First-principles data

1. cubic Al (Fm-3m, no. 225), W substituting for Al at the (111) coherent twin boundary: RPBE on rescaled r2SCAN geometries (VASP) (remark: not checked against measurements; the reference site may not be converged) segregation energy (on the site nearest the fault plane, negative if bound) -0.053 eV
2. SiC (P63mc), B on C's site at the quadruple Shockley stacking fault (4,4) on (0001), 4H polytype, Zhdanov numbers counted towards the Si face, charge -1: PBEsol on rescaled r2SCAN geometries (VASP) (remark: not checked against measurements; uncertain by about 0.01 eV from the potential step across the fault) segregation energy (on the site nearest the fault plane, negative if bound, from the bulk's cubic site, from the side of the polar fault on which the guest's energy is lower) 0.198 eV, segregation energy (on the lowest site near the fault, negative if bound, from the bulk's cubic site, from the side of the polar fault on which the guest's energy is lower) 0.134 eV
3. GaN (F-43m), Bi on N's site at the intrinsic stacking fault on (111), charge 0: r²SCAN (remark: not checked against measurements) segregation energy (on the site nearest the fault plane, negative if bound) 0.118 eV, segregation energy (on the lowest site near the fault, negative if bound) -0.036 eV, change in the fault energy per 1% of sites (estimated for a dilute random solution) 2.1 mJ/m²
4. Cu (Fm-3m), V on Cu's site at the coherent twin boundary on (111): r²SCAN (remark: not checked against measurements) segregation energy (on the site nearest the fault plane, negative if bound) 0.030 eV, segregation energy (on the lowest site near the fault, negative if bound) -0.004 eV
5. hexagonal InN (P63mc, no. 186), silicon on the indium site at the (10-10) inversion domain boundary (IDB*), q = +1: r²SCAN (remark: not checked against measurements) segregation energy (on the site nearest the fault plane, negative if bound) -0.060 eV, segregation energy (on the lowest site near the fault, negative if bound) -0.219 eV
6. GaP (F-43m), C on P's site at the coherent twin boundary on (111), a rotation twin, charge -1: r2SCAN (VASP) (remark: not checked against measurements; uncertain by about 0.005 eV from the potential step across the fault) segregation energy (on the site nearest the fault plane, negative if bound, from the side of the polar fault on which the guest's energy is lower) 0.040 eV, segregation energy (on the lowest site near the fault, negative if bound, from the side of the polar fault on which the guest's energy is lower) 0.002 eV
7. one aluminum atom incorporated on the iridium sublattice of IrSi at 0.6 Å below the silicon-terminated (011) face, off-site relaxation of Al, indices for a cell with b < a < c: RPBE on rescaled rev-vdW-DF2 geometries (remark: the same calculation in rev-vdW-DF2 missed its lab check on pure metals; reference state: a whole plane shifted sideways, so it may depend on the slab's size) segregation energy (from the like site 3.5 Å deep, negative if this site is favored) 0.27 eV
8. cubic ZnTe (F-43m, no. 216), I substituting for Te at the (111) coherent twin boundary, ortho-twin, in the +1 charge state: PBEsol on r2SCAN geometries (remark: not checked against measurements) segregation energy (on the site nearest the fault plane, negative if bound, from the side of the polar fault on which the guest's energy is lower) -0.012 eV